Crystal; Symmetry; System; Functional; Remark; Result
Si; Fd-3m, #227; interstitial Ti at the perfect 60° dislocation, Burgers vector 1/2⟨110⟩, line along ⟨110⟩, glide plane (111), core structure: glide set, with a 5/7 ring and its core atoms paired along the line, one defect per 15.4 Å of line; HSE06 on r2SCAN geometries; the same calculation in r2SCAN missed its lab check; "binding energy to the dislocation (positive = attractive) at a Fermi level 0.23 eV above the VBM 0.30 eV; binding energy to the dislocation (positive = attractive) at a Fermi level 0.73 eV above the VBM 0.29 eV"
sublimation 1/2 Mg2(thd)2(dmamp)2(s) → MgC17H33NO3(g); -; molecular crystal in the P-1 structure, primitive cell of 1 formula unit; PBE0-D4//rev-vdW-DF2; the same calculation in rev-vdW-DF2 missed its lab check on differences between like compounds; enthalpy of sublimation at 298 K 188.3 kJ/mol
TiCl4 adsorbed on the CH3-precovered, Si-terminated C54-TiSi2(111) surface (8.8 CH3/nm²); -; 1.36 nm² of surface per periodic cell; rev-vdW-DF2; "this method missed its lab check on clean surfaces; the surface itself rearranges; an adsorbed state may be short-lived; may include a further rebuilding of the surface"; chemisorption or physisorption energy (negative if bound) -0.52 eV
the gas-phase dissociation Se(NHMe)(NEtMe) → Se(NEtMe) + NHMe; -; -; CCSD(T)//ωB97X-D3(BJ); not checked against measurements; bond dissociation energy at 0 K 2.07 eV
amorphous indium gallium zinc oxide with an atomic ratio of In:Ga:Zn = 4:1:1; -; "Ga atom (neighbours O at 1.83, 1.89 and 1.91 Å; H at 1.60 Å; nearest metal Zn at 2.84 Å; 1.6 Å from the defect) at interstitial H (charge -1; as H on metal; nearest metals Ga at 1.6 Å, Zn at 1.8 Å, In at 2.5 Å, Zn at 2.7 Å and Ga at 3.1 Å)"; LAK ΔSCF on r2SCAN geometries; "not checked against measurements; a learned potential made the glass; usually not the lowest form at this charge; includes a lasting rearrangement of the glass; without the cell's charged background, about 0.2 eV higher per unit of positive charge"; Ga 2p core-level shift (CLS) from the mean Ga binding energy in the pristine film -0.04 eV
fluorinated monoclinic HfO2(-111), with 18.3 F per nm²; -; ligand transfer F* + PCl3 → Cl* + PFCl2, which hands Cl to a top Hf atom (originally bonded to 5 F and 3 O), 1.31 nm² cell; transition-state theory on RPBE//r2SCAN+rVV10; "r2SCAN+rVV10 missed its lab check on barriers; a lower path may exist; the starting site has a lower form; the surface is metastable, as it has a lower form"; "log10 of the reaction rate per free site (s⁻¹) from the gas at 1 Torr and 150 °C -24.1; log10 of the reaction rate per free site (s⁻¹) from the gas at 1 Torr and 250 °C -19.4; log10 of the reaction rate per free site (s⁻¹) from the gas at 1 Torr and 350 °C -16.2"
clean AlN(10-10); -; "reaction CBr4(g) → CBr3* + Br* (dissociative adsorption; CBr3 goes to the Al atom and Br to the N atom) at two bonded surface atoms (bare Al and bare N), 1.23 nm² cell"; HSE06-D3(BJ)//r2SCAN+rVV10; not checked against measurements; E(pre-reaction complex) − E(surface) − E(gas-phase reactant) -1.42 eV
atomic Br adsorbed on Al-terminated γ-TiAl(110) precovered with 7.3 Br per nm²; -; 1.37 nm² cell; RPBE//rev-vdW-DF2; "the same calculation in rev-vdW-DF2 missed its lab check on clean surfaces; the surface itself rearranges; an adsorbed state may be short-lived; the layer has a lower arrangement that the search missed; may include a further rebuilding of the surface"; chemisorption or physisorption energy (negative if bound) -2.60 eV
interstitial oxygen near the Al2O3/Si(001) heterointerface; -; 0.7 Å into the Si from interface 2, the lower (001) face of Si against Al2O3, bonded to 2 Si at charge 0, Fermi level at the VBM of Si, against O2 molecules; HISS; "one site in one model; not checked against measurements"; defect formation energy in charge state 0 -4.16 eV
bare (0001)-oriented slab of hexagonal La2O3; -; "Si atom (in C3H9Si; bonded to 3 C, and to O of the surface) of reacted SiHMe3 (split into C3H9Si (on O) and H (on La)), coverage 0.83 × 10¹⁴ cm⁻²"; r2SCAN on r2SCAN+rVV10 geometries; other products may be lower; Si Bader charge (ground state) 2.90 e
amorphous indium gallium zinc oxide with an atomic ratio of In:Ga:Zn = 1:4:1; -; Ga atom (bonded to 4 O at 1.82 to 1.86 Å) (the 2nd highest in coupling of 3 such), melt-quench model no. 5, without defects; HSE06 on r2SCAN geometries; "such values missed their lab check; a learned potential made the glass"; nuclear quadrupole coupling constant C_Q of ⁷¹Ga 13.5 MHz
gaseous BH3(NH3); -; name: amminetrihydridoboron; G0W0@ωB97X-D3(BJ)//ωB97X-D3(BJ); not checked against measurements; binding energy of occupied level 5 counted down from the HOMO, degenerate levels counted once 30.2 eV